First-principles data

* Rb5AuI4 (I4/mmm), +1.5% biaxial strain in the (001) plane: HISS theoretical smallest valence-to-conduction band gap at the same k-point 3.559 eV